{"compound": "ZrTiPd2Si4", "space_group": "P4mm", "method": "r²SCAN+SOC", "near-Fermi-level density of states (DOS, window half-width ≈ 0.2 eV) [states/eV per atom]": 0.527}
{"compound": "AgPdNb4", "space_group": "Cmmm", "system": "using the Zr4PdAg cell parameters", "method": "HISS+SOC", "near-Fermi-level density of states (DOS, window half-width ≈ 0.2 eV) [states/eV per atom]": 1.071}